With hybrid DFT (HSE06), we obtain for a neutral molybdenum antisite on the titanium site (Mo_Ti) in Ti2Mo6CN3 (C2) (36-atom cell) a DOS near EF (about ±0.4 eV) of 0.345 states/eV per atom.

With TASK, we obtain for a palladium dopant on a rhodium site (Pd_Rh) (site 1 of 2) in RuRh4Pt7 (P-3m1) (6.25% Pd) a DOS near EF (about ±0.4 eV) of 1.442 states/eV per atom.

With hybrid DFT (HSE06), we obtain for WAl12 (Im-3) a DOS near EF (about ±0.4 eV) of 0.267 states/eV per atom.

With vdW-DF-cx, we obtain for a cadmium dopant on a silver site (Cd_Ag) in Ca4AuAg2 (R-3m) (1 in 8) a DOS near EF (about ±0.4 eV) of 0.694 states/eV per atom.

With MS-PBEl, we obtain for P substituting for As (site 7 of 8) in InAl3B4As8 (Cm) (1 in 24) a DOS near EF (about ±0.4 eV) of 0.085 states/eV per atom.

Calculations on a nickel dopant on a gold site (Ni_Au) (next to 6 Sb) in Au4GeSb3 (Pm-3m) (1 in 16) with DFT-PBEsol yield a DOS near EF (about ±0.4 eV) of 0.416 states/eV per atom.

With DFT (r2SCAN), we obtain for a silicon dopant on a magnesium site (Si_Mg) in Mg2VO4 (Fd-3m) (1 in 8) a DOS near EF (about ±0.4 eV) of 0.221 states/eV per atom, a spin polarization near EF of 99.99 %, a total spin moment ms of the cell of 6 μB and a highest spin moment of any atom of 1.527 μB.

With BEEF-vdW, we obtain for MgPt3 (Cmmm) a DOS near EF (about ±0.4 eV) of 0.668 states/eV per atom.